compound; system; theory; remark; soft-mode frequency along a [cm-1]; soft-mode frequency along b [cm-1]; soft-mode frequency along c [cm-1]; soft-mode share of the ionic permittivity along a; soft-mode share of the ionic permittivity along b; soft-mode share of the ionic permittivity along c
perovskite CaTiO3 with 1 Sc_Ti and 1 Nb_Ti substitutions in 8 formula units; zero-stress geometry in P1, lowest-energy atomic arrangement found, axes chosen so that a_pc ≤ b_pc ≤ c_pc; LDA; "the same calculation in r2SCAN+rVV10 missed its lab check; the cell is polar, so this may be a frozen ferroelectric's response"; 60; 70; 60; 0.13; 0.24; 0.33
Ruddlesden-Popper Sr3Ti2O7; (001) film at -2% biaxial strain, space group Ccce, the ideal Ruddlesden-Popper cell's axes a ≤ b; r2SCAN+rVV10; "this method missed its lab check; r2SCAN+rVV10 missed a lab check of how strain shifts anatase's soft mode"; 169; 169; 202; 0.21; 0.21; 0.39
rutile-type TiO2 with 1 Sn substituted for Ti per 8 formula units; (001) film at -2% biaxial strain, space group Immm, the ideal rutile cell's axes a ≤ b; LDA; "the same calculation in r2SCAN+rVV10 missed its lab check; functionals give different space groups; r2SCAN+rVV10 missed a lab check of how strain shifts anatase's soft mode; undoped rutile TiO2 comes out much too soft"; 50; 50; 91; 0.50; 0.50; 0.50
rutile-based superlattice of TiO2 and SnO2 layered parallel to the (110) plane; 1/3 cation monolayers per period, unstressed, Pm symmetry, axes as in the undistorted rutile cell, a ≤ b; LDA; "the same calculation in r2SCAN+rVV10 missed its lab check; undoped rutile TiO2 comes out much too soft"; 217; 217; 73; 0.16; 0.16; 0.47
Lu-substituted rutile TiO2 (16-f.u. supercell, 2 Lu_Ti, 1 oxygen vacancy); lowest-energy configuration found, relaxed to zero stress, space group P1, parent rutile axes with a ≤ b; PBEsol; "the same calculation in r2SCAN+rVV10 missed its lab check; the rutile cell can't hold a distortion that may lower it; the cell is polar, so this may be a frozen ferroelectric's response; undoped rutile TiO2 comes out much too soft"; 190; 190; 51; 0.18; 0.15; 0.55
rutile TiO2; (101) film clamped to the lattice of WO2, space group P1, the ideal rutile cell's axes; r2SCAN+rVV10; "this method missed its lab check; r2SCAN+rVV10 missed a lab check of how strain shifts anatase's soft mode; undoped rutile TiO2 comes out much too soft"; 113; 104; 113; 0.64; 0.15; 0.15
(Al, F) co-doped rutile TiO2 with 1 Al replacing Ti and 1 F replacing O in 8 formula units; lowest-energy arrangement considered, (101) film with in-plane lattice parameters fixed to those of SnO2, SG P1, axes as in ideal rutile; PBEsol; "the same calculation in r2SCAN+rVV10 missed its lab check; for one orientation of the dopants; the cell is polar, so this may be a frozen ferroelectric's response; r2SCAN+rVV10 missed a lab check of how strain shifts anatase's soft mode; undoped rutile TiO2 comes out much too soft"; 181; 108; 95; 0.45; 0.13; 0.26
Ca-substituted rutile TiO2 (8-f.u. supercell, 1 Ca_Ti, 1 oxygen vacancy); minimum-energy configuration among those examined, no residual stress, sp. gr. Cm, rutile parent-cell axes (a ≤ b); LDA; "the same calculation in r2SCAN+rVV10 missed its lab check; undoped rutile TiO2 comes out much too soft"; 257; 257; 247; 0.15; 0.15; 0.16